Calculations on cubic In4TeN3 [Pm-3m] with PBEsol yield a density of states within about 0.4 eV of the Fermi level of 0.140 states/eV per atom, a shear modulus (Hill average) of 56.05 GPa, a Young's modulus (Hill average) of 141.5 GPa, a highest zone-centre vibration of the computed cell of 305.4 cm⁻¹, a Poisson's ratio (Hill average) of 0.262 and a longitudinal speed of sound in a polycrystal of 4.825 km/s.
Calculations on monoclinic Ba6S5 [C2/m] with PBEsol yield a volume of 34 Å³ per atom.
Calculations on trigonal Zr3S2Se2Te2 [P3m1] with LDA yield a volume of 24 Å³ per atom.
With LDA, we obtain for HfNbW2N4 [P3m1] a volume of 10 Å³ per atom.
With revPBE0, we obtain for Mn3ZnS2Te2 [Pm] (+1.2% shear strain between [001] and [010]) a calculated band gap of 2.9 eV.
Calculations on trigonal MgCd3SeTe3 [P3m1] with HSEsol yield a lowest optical phonon at the zone centre (negative if imaginary) of 25.67 cm⁻¹.
With HSE06, we obtain for orthorhombic MgCd3F8 [Immm] (remark: doubtful: it includes the strain energy of another functional's geometry) an energy of mixing from MgF2 and CdF2 in the P42/mnm structure of 20.40 meV/atom.
With PBEsol+U+SOC, we obtain for EuFeCoP2 [I-4m2] a density of states within about 0.2 eV of the Fermi level of 0.515 states/eV per atom, a largest spin moment on one atom of 6.653 μB and a largest orbital moment on one atom, in size of 0.102 μB.
With r²SCAN, we obtain for MgCdZnS3 [R3m] (+1% uniaxial strain along [11-20]) (remark: without LO-TO splitting) a highest zone-center phonon frequency of 363 cm⁻¹.
With SevenNet-l3i5 (machine-learned potential), we obtain for K2AlF6 [P-3m1] a volume of 15 Å³ per atom.
Calculations on tetragonal BaTiN2 [P4/nmm] (cell parameters taken from BaHfN2) with HSE06 yield a calculated band gap of 1.8 eV.
Calculations on rhombohedral WAl5 [R32] (uniaxially strained by +3.6% along [1-100]) with EAM (force field) (remark: doubtful: it relaxed to a cell whose proportions differ from the given one's by over 8%) yield a volume of 17 Å³ per atom.
With PBEsol, we obtain for BaLa2Fe [R3m] a lowest optical phonon at the zone centre (negative if imaginary) of -88.23 cm⁻¹.
Calculations on cubic PtGaGe [F-43m] with r²SCAN yield a density of 10.55 g/cm³, a mean distance to the nearest neighbour of 2.584 Å, a lattice constant a of 5.967 Å and a mean distance from the Pt site to its 8 nearest neighbours of 2.584 Å.
With r²SCAN, we obtain for trigonal InGaP2 [P3m1] (uniaxially strained by -1.5% along [1-100]) an energy relative to the unstrained cell of 1.883 meV/atom and a uniaxial stress, positive in tension of -1.696 GPa.
With HSE06, we obtain for cubic Zr4GaN3 [Pm-3m] a volume of 14 Å³ per atom.